[r²SCAN] MgAu5Ga (space group P4/mmm): bulk modulus = 121 GPa
[r2SCAN+rVV10] BaSb2O6 (space group P-31m): bulk modulus = 100 GPa
[r²SCAN] Y2Pd3Ga4 (space group Pbcn): bulk modulus = 109 GPa
[r2SCAN+rVV10] Ga3SiCN3 (space group P3m1): bulk modulus = 208 GPa